{"formula": "MgIrP", "sg": "P-62m", "case": "As substituting for P (next to 3 Ir and 6 Mg), 5.56% As", "xc": "SCAN", "density of electronic states g(E) within roughly 0.4 eV on either side of the Fermi level [states/eV per atom]": 0.214}
{"formula": "Ag12GaSn3", "sg": "P4/mmm", "case": "neutral Ag vacancy (site 1 of 5), 32-atom cell", "xc": "r²SCAN+SOC", "density of electronic states g(E) within roughly 0.4 eV on either side of the Fermi level [states/eV per atom]": 0.307}
{"formula": "tetragonal La2Ir4ZnGe3", "sg": "P-4m2", "case": "N_i (q = 0), supercell of 30 atoms", "xc": "DFT-HSE06", "density of electronic states g(E) within roughly 0.4 eV on either side of the Fermi level [states/eV per atom]": 0.386}
{"formula": "monoclinic CaV4O10", "sg": "Pm", "xc": "DFT-r2SCAN", "density of electronic states g(E) within roughly 0.4 eV on either side of the Fermi level [states/eV per atom]": 0.188, "spin polarization around the Fermi energy [%]": 40.57, "maximum local spin moment [μ_B]": 0.616}
{"formula": "Sc4As3S", "sg": "Cmmm", "xc": "WC", "density of electronic states g(E) within roughly 0.4 eV on either side of the Fermi level [states/eV per atom]": 0.273}
{"formula": "Hf3SSeTe4", "sg": "P3m1", "case": "neutral Te vacancy (site 3 of 4), 36-atom cell", "xc": "r²SCAN+D3(BJ)", "density of electronic states g(E) within roughly 0.4 eV on either side of the Fermi level [states/eV per atom]": 0.263}
{"formula": "cubic AgCu4Bi", "sg": "F-43m", "case": "Pt_Ag, site fraction 1/4", "xc": "DFT-r2SCAN", "remark": "doubtful", "density of electronic states g(E) within roughly 0.4 eV on either side of the Fermi level [states/eV per atom]": 0.277}
{"formula": "orthorhombic MnTe2", "sg": "Cmcm", "case": "Te_i (q = 0), supercell of 24 atoms", "xc": "r²SCAN+rVV10", "density of electronic states g(E) within roughly 0.4 eV on either side of the Fermi level [states/eV per atom]": 0.391, "spin polarization around the Fermi energy [%]": 11.20, "net μ_spin per cell [μ_B]": 0.783, "maximum local spin moment [μ_B]": 3.863}
{"formula": "L12 Ni3Fe", "case": "Si_Ni, site fraction 1/24", "xc": "DFT-PBEsol", "density of electronic states g(E) within roughly 0.4 eV on either side of the Fermi level [states/eV per atom]": 0.944, "spin polarization around the Fermi energy [%]": -61.14, "net μ_spin per cell [μ_B]": 36.55, "maximum local spin moment [μ_B]": 2.895}
{"formula": "cubic YScAgIn", "sg": "F-43m", "case": "In_Ag (q = 0), supercell of 32 atoms", "xc": "DFT-HSE06", "density of electronic states g(E) within roughly 0.4 eV on either side of the Fermi level [states/eV per atom]": 0.544}
{"formula": "monoclinic Sc6As5Se", "sg": "C2/m", "xc": "DFT-PBEsol", "density of electronic states g(E) within roughly 0.4 eV on either side of the Fermi level [states/eV per atom]": 0.207, "VRH shear modulus G [GPa]": 60.80, "Hill-averaged Young's modulus [GPa]": 149.7, "Poisson's ratio (Voigt–Reuss–Hill average)": 0.231, "longitudinal acoustic velocity (polycrystalline average) [km/s]": 5.859, "shear sound speed (polycrystalline) [km/s]": 3.466}
{"formula": "Hf2Zr2S3O3", "sg": "Cm", "xc": "DFT-r2SCAN", "density of electronic states g(E) within roughly 0.4 eV on either side of the Fermi level [states/eV per atom]": 0.362}
{"formula": "tetragonal PdCuZn2", "sg": "P4/mmm", "case": "Ag_Pd, site fraction 1/8", "xc": "DFT-HSE06", "density of electronic states g(E) within roughly 0.4 eV on either side of the Fermi level [states/eV per atom]": 0.260}
{"formula": "tetragonal Ti2FeCoSb2", "sg": "P-4m2", "xc": "DFT (LDA)", "density of electronic states g(E) within roughly 0.4 eV on either side of the Fermi level [states/eV per atom]": 1.095, "spin polarization around the Fermi energy [%]": -20.71, "maximum local spin moment [μ_B]": 0.610}
{"formula": "orthorhombic Ti3NbGe8", "sg": "C222", "case": "vanadium at the Nb position, site fraction 1/4", "xc": "DFT-HSE06", "density of electronic states g(E) within roughly 0.4 eV on either side of the Fermi level [states/eV per atom]": 0.242}
{"formula": "tetragonal Ba3Sr3La2In8", "sg": "I4/mmm", "xc": "MS1", "density of electronic states g(E) within roughly 0.4 eV on either side of the Fermi level [states/eV per atom]": 0.637}
{"formula": "tetragonal HfZrMoRh", "sg": "P4mm", "case": "V_Hf (q = 0), supercell of 32 atoms", "xc": "DFT-PBEsol", "density of electronic states g(E) within roughly 0.4 eV on either side of the Fermi level [states/eV per atom]": 0.844}
{"formula": "rhombohedral Sc2AsO", "sg": "R-3m", "case": "Cl_O, Cl doping level: 25%", "xc": "r²SCAN-L", "density of electronic states g(E) within roughly 0.4 eV on either side of the Fermi level [states/eV per atom]": 0.411}
{"formula": "tetragonal IrRhGa8Al2", "sg": "I422", "xc": "vdW-DF3-opt1", "density of electronic states g(E) within roughly 0.4 eV on either side of the Fermi level [states/eV per atom]": 0.359}
{"formula": "Sr2MgPd4Si3", "sg": "P-4m2", "case": "Pb substituting for Si (4-fold site), 1 in 12", "xc": "MN15-L", "density of electronic states g(E) within roughly 0.4 eV on either side of the Fermi level [states/eV per atom]": 0.490}
{"formula": "cubic TiTaCr4", "sg": "F-43m", "case": "Nb_Ti, site fraction 1/4", "xc": "DFT (LDA)", "density of electronic states g(E) within roughly 0.4 eV on either side of the Fermi level [states/eV per atom]": 0.870}
{"formula": "cubic Rh4InSe8", "sg": "F-43m", "case": "I_Se (3-fold site), I doping level: 12.5%", "xc": "OFR2", "density of electronic states g(E) within roughly 0.4 eV on either side of the Fermi level [states/eV per atom]": 0.302}
{"formula": "hexagonal Co3Si", "sg": "P6_3/mmc", "xc": "r²SCAN+rVV10", "density of electronic states g(E) within roughly 0.4 eV on either side of the Fermi level [states/eV per atom]": 1.044}
{"formula": "MnAl12", "sg": "Im-3", "case": "Tl substituting for Al, 8.33% Tl", "xc": "DFT-HSE06", "density of electronic states g(E) within roughly 0.4 eV on either side of the Fermi level [states/eV per atom]": 0.239}